First-principles data

Crystal	System	Method	Remark	Adsorption energy before reaction (negative if bound) [eV]	Reaction energy (from the separated reactants to the separated products) [eV]	Reaction energy (from the separated reactants to the adsorbed products, before desorption) [eV]	Desorption energy of the gaseous product [eV]
hydroxylated α-cristobalite SiO2(101) with 4.9 single silanols per nm²	reaction O-SnCl* + Sb(SiMe3)3 → O-Sn(Sb(SiMe3)2)* + SiMe3Cl (ligand swap with a co-reactant; following O-H* + SnCl2 → O-SnCl* + HCl; the grafted Sn is bonded to one O and one OH of the surface), A = 1.63 nm² per surface cell	ωB97M-V//r2SCAN+rVV10	not checked against measurements	-1.17	-0.37	-0.69	0.31